Computed values

Q: What does RPBE//r2SCAN+rVV10 give for the reaction Zr* + 4 F* + N2H4(g) → Zr vacancy + ZrF4(N2H4)(g) at a top Zr atom (originally bonded to 6 F; already out on the surface, 6.4 Å from its lattice site) on surface-fluorinated monoclinic ZrO₂(1̄11) (F coverage: 18.0 atoms/nm²) (reconstructed surface, 1.33 nm² cell) (remark: not checked against measurements; the surface has many rebuilt forms, and lower ones may exist; the surface is metastable, as it has a lower form)?
A: The overall reaction energy per removed atom is 0.24 eV.